DFT results

CCSD(T)//ωB97X-D3(BJ) predicts that MoOBr → MoO + Br (gas phase) (remark: not checked against measurements; some of this molecule's thresholds have a large triples correction) has a bond dissociation energy at 0 K of 4.12 eV.
r²SCAN-D4//ωB97X-D3(BJ) predicts that WClBr2 → WBr2 + Cl (gas phase) (remark: not checked against measurements) has a bond dissociation energy at 0 K of 4.50 eV.
B2GP-PLYP-D3(BJ)//ωB97X-D3(BJ) predicts that the gas-phase dissociation BCl2(NH3) → BCl(NH3) + Cl (remark: not checked against measurements) has a bond dissociation energy at 0 K of 4.35 eV.
B2GP-PLYP-D3(BJ)//ωB97X-D3(BJ) predicts that the gas-phase dissociation Rh(PMe3) → Rh + PMe3 (remark: not checked against measurements; a ground state's spin is unsure; an atom's spin-orbit lowering may be too small) has a bond dissociation energy at 0 K of 2.43 eV.
CCSD(T)//ωB97X-D3(BJ) gives TaOF2 → TaF2 + O (gas phase) (remark: not checked against measurements; a ground state's spin is unsure) a bond dissociation energy at 0 K of 8.02 eV.
ωB97M-V//ωB97X-D3(BJ) gives the gas-phase dissociation MnCp(OH) → Mn(OH) + Cp (remark: not checked against measurements) a bond dissociation energy at 0 K of 3.34 eV.
PBE0-D3(BJ)//ωB97X-D3(BJ) predicts that PbCl → Pb + Cl (gas phase) (remark: not checked against measurements; an atom's spin-orbit lowering may be too small) has a bond dissociation energy at 0 K of 3.31 eV.
ωB97M-V//ωB97X-D3(BJ) gives the gas-phase dissociation Hthd → (CH3)3CC(O)CHC(OH)C(CH2)(CH3)2 + H (parent molecule: 2,2,6,6-tetramethyl-3,5-heptanedione (enol)) (remark: not checked against measurements) a bond dissociation energy at 0 K of 4.35 eV.
B2GP-PLYP-D3(BJ)//ωB97X-D3(BJ) predicts that the gas-phase dissociation acac → CH3CCHC(O)CH3 + O (parent molecule: the neutral radical of the acetylacetonato ligand) (remark: not checked against measurements) has a bond dissociation energy at 0 K of 5.32 eV.
ωB97M-V//ωB97X-D3(BJ) gives the gas-phase dissociation SbMe2(NCO) → SbMe2 + NCO (remark: not checked against measurements) a bond dissociation energy at 0 K of 3.49 eV.
ωB97M-V//ωB97X-D3(BJ) gives RuCl2Br → RuCl2 + Br (gas phase) (remark: not checked against measurements) a bond dissociation energy at 0 K of 1.74 eV.
B2GP-PLYP-D3(BJ)//ωB97X-D3(BJ) predicts that the reaction MnCl(CO)5(g) → MnCl(CO)4(g) + CO(g) (remark: not checked against measurements) has a bond dissociation energy at 0 K of 1.31 eV.
r²SCAN-D4//ωB97X-D3(BJ) gives the gas-phase dissociation InMe(NEt2) → InMe + NEt2 (remark: not checked against measurements) a bond dissociation energy at 0 K of 1.05 eV.
r²SCAN-D4//ωB97X-D3(BJ) gives the gas-phase dissociation EtOH → CH2CH2OH + H (parent molecule: ethanol) (remark: not checked against measurements) a bond dissociation energy at 0 K of 4.09 eV.
r²SCAN-D4//ωB97X-D3(BJ) gives the gas-phase dissociation GaMe3(CO) → GaMe3 + CO (remark: not checked against measurements) a bond dissociation energy at 0 K of 0.20 eV.
B2GP-PLYP-D3(BJ)//ωB97X-D3(BJ) predicts that the gas-phase dissociation AlMe2(GeH3) → AlMe(GeH3) + CH3 (remark: not checked against measurements) has a bond dissociation energy at 0 K of 3.37 eV.
ωB97M-V//ωB97X-D3(BJ) predicts that the gas-phase dissociation Sc(SiMe3)Cl2 → ScCl2 + SiMe3 (remark: not checked against measurements) has a bond dissociation energy at 0 K of 2.27 eV.
CCSD(T)//ωB97X-D3(BJ) predicts that the reaction Sn(NH2)2(g) → Sn(NH2)(g) + NH2(g) (remark: not checked against measurements) has a bond dissociation energy at 0 K of 3.23 eV.
r²SCAN-D4//ωB97X-D3(BJ) gives the gas-phase dissociation RuI(CO)4 → Ru(CO)4 + I (remark: not checked against measurements) a bond dissociation energy at 0 K of 1.98 eV.
ωB97M-V//ωB97X-D3(BJ) gives the gas-phase dissociation WEtF5 → WF5 + C2H5 (remark: not checked against measurements) a bond dissociation energy at 0 K of 1.85 eV.
B2GP-PLYP-D3(BJ)//ωB97X-D3(BJ) gives the reaction Mo(CO)4(PH3)(g) → Mo(CO)3(PH3)(g) + CO(g) (remark: not checked against measurements) a bond dissociation energy at 0 K of 1.72 eV.
CCSD(T)//ωB97X-D3(BJ) gives the reaction BH2(PH3)(g) → BH2(g) + PH3(g) (remark: not checked against measurements) a bond dissociation energy at 0 K of 1.46 eV.
r²SCAN-D4//ωB97X-D3(BJ) predicts that IrClBr2 → IrBr2 + Cl (gas phase) (remark: not checked against measurements) has a bond dissociation energy at 0 K of 2.80 eV.
ωB97M-V//ωB97X-D3(BJ) gives GeCl(NH2) → Ge(NH2) + Cl (gas phase) (remark: not checked against measurements) a bond dissociation energy at 0 K of 4.19 eV.
B2GP-PLYP-D3(BJ)//ωB97X-D3(BJ) predicts that TaH2 → TaH + H (gas phase) (remark: not checked against measurements; a ground state's spin is unsure) has a bond dissociation energy at 0 K of 2.70 eV.
r²SCAN-D4//ωB97X-D3(BJ) gives Ge(O)H2 → Ge(O)H + H (gas phase) (remark: not checked against measurements) a bond dissociation energy at 0 K of 2.75 eV.
B2GP-PLYP-D3(BJ)//ωB97X-D3(BJ) predicts that the gas-phase dissociation Mo(NtBu)2(NH2)2 → Mo(NtBu)2(NH2) + NH2 (remark: not checked against measurements) has a bond dissociation energy at 0 K of 3.77 eV.
r²SCAN-D4//ωB97X-D3(BJ) predicts that the gas-phase dissociation V(O)H3 → VH3 + O (remark: not checked against measurements) has a bond dissociation energy at 0 K of 6.59 eV.
r²SCAN-D4//ωB97X-D3(BJ) gives the gas-phase dissociation AuMe(C2H4) → AuMe + C2H4 (remark: not checked against measurements) a bond dissociation energy at 0 K of 1.30 eV.
r²SCAN-D4//ωB97X-D3(BJ) gives AsHI → AsI + H (gas phase) (remark: not checked against measurements) a bond dissociation energy at 0 K of 2.72 eV.
PBE0-D3(BJ)//ωB97X-D3(BJ) gives the gas-phase dissociation ZrCl3(NEt2) → ZrCl3 + NEt2 (remark: not checked against measurements) a bond dissociation energy at 0 K of 3.78 eV.
r²SCAN-D4//ωB97X-D3(BJ) predicts that TaH2F2 → TaH2F + F (gas phase) (remark: not checked against measurements) has a bond dissociation energy at 0 K of 6.70 eV.